When [SnF5(H2O)]⁻ dissolved in water (oct., spin mult. 1) is calculated with B3LYP-D4/C-PCM with 12 explicit outer waters, the mean bond length ⟨Sn–F⟩ is 2.004 Å, the d_avg(Sn–OH₂) is 2.085 Å, the number of hydrogen bonds donated to outer-sphere water molecules is 2 and the total number of HBs accepted from the outer solvating waters is 6. When [SnF2(OH)4]2- (solvent: water) (oct., spin mult. 1) is calculated with B3LYP-D4/C-PCM with 12 explicit outer waters, the mean bond length ⟨Sn–F⟩ is 2.057 Å, the mean Sn–OH bond distance is 2.070 Å, the number of hydrogen bonds donated to outer-sphere water molecules is 4 and the total number of HBs accepted from the outer solvating waters is 10.